Compound & Theory & Remark & Result \\
\hline
tetragonal molybdenum dioxide (100)/lithium telluride (110) interface & r2SCAN+rVV10 & this method failed a lab check: work of separation & work of separation 0.73 J m-2 \\
P63/mmc Ti(10-11) on F-43m VFeSb(110) & r2SCAN+rVV10 & - & shortest interatomic distance across the interface 2.36 Å; interfacial dipole shift -0.02 eV \\
hexagonal molybdenum disulfide (0001) on a potassium azide (112) substrate & r2SCAN+rVV10 with HSE06 band edges & - & valence band offset ΔE$_{v}$ (positive if lower in KN$_{3}$) 0.10 eV; conduction band offset ΔE$_{c}$ (positive if lower in KN$_{3}$) -3.97 eV \\
interface of Si$_{1-x}$Ge$_{x}$ (x = 0.21875) with Si$_{1-x}$Ge$_{x}$ (x = 0.375) (substrate: Si(001)) & HSE06 with spin–orbit coupling & - & conduction band offset ΔE$_{c}$ (positive if lower in Si$_{0.78125}$Ge$_{0.21875}$) 0.062 eV; valence band offset ΔE$_{v}$ (positive if lower in Si$_{0.625}$Ge$_{0.375}$) -0.162 eV; calculated energy gap of Si$_{0.78125}$Ge$_{0.21875}$ 0.956 eV; calculated energy gap of Si$_{0.625}$Ge$_{0.375}$ 0.856 eV \\